α-quartz silica, pair made of Al incorporated on the Si sublattice and S incorporated on the O sublattice, charge 0, spin 1/2, about C1 symmetry, nucleus: O with 1 Si at 1.59 Å and 1 Al at 1.69 Å, 3.01 Å from the atom with the most spin by r²SCAN on HSE06 geometries (remark: in a test radical the isotropic part was over 25% off the all-electron value) → a_iso(¹⁷O) -1.81 MHz, A_dip(¹⁷O) (A∥ = A_iso + 2A_dip) -4.05 MHz